Calculated properties

Crystal  Symmetry  Theory  Result
Fe$_{5}$Co$_{24}$  #217  DFT-r2SCAN  formation energy from the elements 0.0 eV per atom
C$_{18}$H$_{20}$O  #2  r2SCAN+rVV10 shifted to the HSE06 gap  long-wavelength index of refraction 1.77; high-frequency dielectric constant 3.15; refractive index at a wavelength of 589 nm 1.82; Δn (long-wavelength limit) 0.149; Δn at 589 nm 0.163; Abbe number (ν$_{d}$) 20